First-principles data

Hf1 O3 (space group R-3m) by MS-B86bl → average DOS within approximately ±0.4 eV of the Fermi level 1.153 states/eV per atom
Hf1 Ta3 Zn8 (space group P3m1) by PBEsol → average DOS within approximately ±0.4 eV of the Fermi level 0.751 states/eV per atom
Pd1 Si3 Zr3 (space group C2/m), under biaxial strain of +3% in the (001) plane by N12 → average DOS within approximately ±0.4 eV of the Fermi level 0.482 states/eV per atom
Co7 Cu5 (space group P3m1) by PBEsol+SOC → average DOS within approximately ±0.4 eV of the Fermi level 0.873 states/eV per atom, maximum atom-resolved spin moment 1.613 Bohr magnetons, maximum absolute local orbital moment 0.075 Bohr magnetons
Al6 Ni1 Pt1 Ti4 (space group Imm2), (001) plane strained biaxially by +1%, remaining dimensions unchanged by vdW-DF-cx → average DOS within approximately ±0.4 eV of the Fermi level 0.722 states/eV per atom
Co2 Lu2 Mg3 Y2 (space group C2/m), ordering with C2/m symmetry, 42% of pairs unlike by r2SCAN → average DOS within approximately ±0.4 eV of the Fermi level 0.820 states/eV per atom, energy difference ΔE with respect to the P2/m ordered configuration -8.240 meV/atom
Hf4 S8 Sn1 Te2 (space group P3m1) by optB86b-vdW → average DOS within approximately ±0.4 eV of the Fermi level 0.303 states/eV per atom
Hf1 Nb3 O8 (space group R-3m), under biaxial strain of -1% in the (0001) plane by LDA → average DOS within approximately ±0.4 eV of the Fermi level 0.862 states/eV per atom
Re1 Te4 Ti1 (space group Pmmn) by TM → average DOS within approximately ±0.4 eV of the Fermi level 0.500 states/eV per atom
ordered NbSn1.5Ge0.5 (space group Fdd2), [001] axis strained by +2.4%, remaining dimensions unchanged by PBEsol → average DOS within approximately ±0.4 eV of the Fermi level 0.526 states/eV per atom, total energy per atom referenced to zero strain 6.901 meV/atom, σ_uniaxial (tensile > 0) 4.119 GPa
W2V2S5Te3 (space group Pm), -2.25% biaxial strain in the (100) plane by OFR2 → average DOS within approximately ±0.4 eV of the Fermi level 0.540 states/eV per atom
Co6 Fe5 In1 (space group Immm), under biaxial strain of +1.6% in the (001) plane by HISS → average DOS within approximately ±0.4 eV of the Fermi level 0.176 states/eV per atom, spin polarization around the Fermi energy 21.91 %, maximum atom-resolved spin moment 3.347 Bohr magnetons
Hf1 Mg3 Zr2 (space group I4/mmm) by r2SCAN → average DOS within approximately ±0.4 eV of the Fermi level 0.673 states/eV per atom
ordered SnZnTe0.75Se1.25 (space group Cmm2), ordering with Cmm2 symmetry, 25% of pairs unlike by rev-vdW-DF2 → average DOS within approximately ±0.4 eV of the Fermi level 0.134 states/eV per atom
ordered Hf0.8Zr0.2SeTe (space group P3m1) by rMS-RPBEl → average DOS within approximately ±0.4 eV of the Fermi level 0.226 states/eV per atom
V3WTi2C6 (space group P-3m1) by PBEsol → average DOS within approximately ±0.4 eV of the Fermi level 0.436 states/eV per atom, polycrystalline shear modulus in the Voigt-Reuss-Hill approximation 211.9 GPa, Hill Young's modulus EH 519.3 GPa, C11 587.8 GPa, C12 164.1 GPa, C13 194.5 GPa